Crystal & Symmetry & System & observed & Method & Remark & Result \\
\hline
Hf3Zr2S5Te5 & P3m1 & - & - & DFT-LDA & doubtful & density of states within about 0.4 eV of the Fermi level 0.234 states/eV per atom \\
MoSeTe & P-3m1 & - & - & HSE03 & - & calculated smallest direct gap 1.421 eV \\
CuCaSi & P-62m, No. 189 & - & - & SevenNet-0 (machine-learned potential) & - & formation energy -0.29 eV/atom \\
SiO2 & P6222 & +1.5% biaxial strain in the (10-10) plane & unstrained SiO2 (α-quartz (high-temperature form), P6222): density 2.52 g/cm³; unstrained SiO2 (β-quartz, P6222): a = 5, c = 5.5 Å & DFT (PBE) & - & lattice constant c 5.672 Å; density 2.337 g/cm³; mean distance to the nearest neighbour 1.628 Å; shortest distance from O to its first shell of neighbours 1.627 Å; longest distance from O to its first shell of neighbours 1.633 Å; strain normal to the (10-10) plane -1.528 % \\
ScAlO3 & C2/m & - & ScAlO3 (perovskite, Pnma): shear modulus 140 GPa (isotropic aggregate value), longitudinal speed of sound 10.08 km/s (isotropic aggregate), transverse speed of sound 5.72 km/s (isotropic aggregate value) & MACE-MPA-0 (machine-learned potential) & - & shear modulus (Hill average) 80.97 GPa; Young's modulus (Hill average) 207.9 GPa; Poisson's ratio (Hill average) 0.284; longitudinal speed of sound in a polycrystal 8.821 km/s; transverse speed of sound in a polycrystal 4.847 km/s; elastic Debye temperature 711.5 K \\
lithium calcium silicate & I-42m, No. 121 & - & - & GW (G0W0@PBE) & - & calculated band gap 7.94 eV \\
Ru2SiO & P-6m2, No. 187 & - & - & DFT (PBEsol) & - & formation energy -0.25 eV/atom \\
Co2RhRu & R-3m, No. 166 & - & - & DFT (PBE) & - & density of states within about 0.2 eV of the Fermi level 1.375 states/eV per atom; mean Fermi velocity 3.516 10⁵ m/s; spin polarisation near the Fermi level -16.09 %; largest spin moment on one atom 1.300 μB \\
ordered Ga0.75Al0.25Sb & R3m, No. 160 & uniaxially strained by -2% along [0001] & - & PET-OMat-S (machine-learned potential) & - & energy relative to the unstrained cell 3.367 meV/atom; uniaxial stress, positive in tension -1.783 GPa \\
Mg10TlIn & C2 & - & - & PET-MAD-S 1.6 (machine-learned potential) & - & formation energy -0.04 eV/atom \\
V2Ti3Li4O12 & P-3, No. 147 & - & - & PBE+U & - & formation energy -2.90 eV/atom \\
Ga2SeTe2 & - & two-dimensional crystal, same cell size and shape as Sb2SeTe2 & - & RPBE & doubtful & density of states within about 0.2 eV of the Fermi level 0.580 states/eV per atom \\
ordered Hf0.25Ti0.25Zr0.5O2 & I-42m, No. 121 & (110)-plane biaxial strain: -0.75% & - & DFT (PBE) & without LO-TO splitting & highest zone-center phonon 724 cm-1 \\
LAO & P3m1, No. 156 & - & LaAlO3 (perovskite, R-3c): formation enthalpy -1801.6 kJ/mol (298 K) & DFT (PBE) & - & formation energy -2.77 eV/atom \\
AlB5N3P3 & Amm2, No. 38 & under 3 GPa & - & WC & doubtful & density of states within about 0.4 eV of the Fermi level 0.129 states/eV per atom \\
Ta5B2Si & I4/mcm, No. 140 & same cell size and shape as V5B2Si & - & r2SCAN meta-GGA & - & density of states within about 0.4 eV of the Fermi level 0.316 states/eV per atom \\
AgLiSiO3 & Pmm2, No. 25 & - & - & DFT (PBE) & - & formation energy -1.84 eV/atom \\
Ga4TeSe3 & P3m1 & - & - & PET-OMat-S+D3(BJ) (machine-learned potential) & - & elastic constant C44 10.59 GPa \\
GaIn2P3 & P3m1, No. 156 & - & - & MACE-MPA-0 (machine-learned potential) & - & shear modulus (Hill average) 31.02 GPa; Young's modulus (Hill average) 80.85 GPa; elastic constant C11 114.4 GPa; elastic constant C12 47.25 GPa; elastic constant C13 41.31 GPa; elastic constant C33 128.4 GPa \\
Al3In2Y3N8 & Cm, No. 8 & - & - & DFT (PBEsol) & - & mean distance from the In site to its 6 nearest neighbours 2.333 Å \\
ZnGeO2 & Cmc21 & - & - & mBJ & - & electron effective mass 0.40 m_e \\
2H-silicon carbide & P6_3mc, No. 186 & B4-type starting model & SiC (cubic, beta, F-43m): formation enthalpy -65.3 kJ/mol (298.15 K) & r2SCAN meta-GGA & doubtful: it includes the strain energy of another functional's geometry & formation energy -0.36 eV/atom \\
HgCoAsBr & P3m1, No. 156 & - & - & SevenNet-l3i5 (machine-learned potential) & - & shear modulus (Hill average) 7.22 GPa; Young's modulus (Hill average) 19.90 GPa; elastic constant C11 38.52 GPa; elastic constant C12 21.85 GPa; elastic constant C13 16.69 GPa; elastic constant C33 58.76 GPa \\
Ti3ScC4 & Cmmm, No. 65 & +3% biaxial (010) strain at constant perpendicular cell length & - & PET-MAD-S 1.6 (machine-learned potential) & - & energy relative to the unstrained cell 30.50 meV/atom; mean in-plane stress, positive in tension 13.94 GPa \\
SnSSe & - & sheet, +1.6% biaxial strain in its plane & - & r2SCAN+rVV10 & doubtful: the differences between the cells may be largely numerical noise or rounding & electron effective mass 0.35 m_e \\
Y2BiNbO7 & Imma & - & - & MACE-MPA-0 (machine-learned potential) & - & volume 14.3 Å³/atom \\
ordered SnS1.25Se0.75 & Cm, No. 8 & - & - & r2SCAN meta-GGA & doubtful: it includes the strain energy of another functional's geometry & formation energy -0.46 eV/atom \\
MoNbN2 & P-6m2, No. 187 & under 5 GPa & - & DFT (PBEsol) & without LO-TO splitting & highest zone-center phonon 598 cm-1 \\
Ti2BiLaO6 & R32, No. 155 & under 7.5 GPa & - & revPBE & - & density of states within about 0.2 eV of the Fermi level 0.378 states/eV per atom \\
ordered CdSe0.75Te0.25 & P3m1, No. 156 & (0001)-plane biaxial strain: +1.2% & - & DFT (PBE) & - & volume 31.8 Å³/atom \\
AgInBi & Imm2 & +2% uniaxial strain along [010] & - & r2SCAN meta-GGA & - & lattice constant a 3.185 Å; lattice constant b 4.453 Å; lattice constant c 10.67 Å; density 9.471 g/cm³; mean distance to the nearest neighbour 3.127 Å; shortest distance from Bi to its first shell of neighbours 3.185 Å \\
ordered CdS0.75Se0.25 & Cm, No. 8 & under 4 GPa & - & Stillinger-Weber (force field) & - & volume 24.0 Å³/atom \\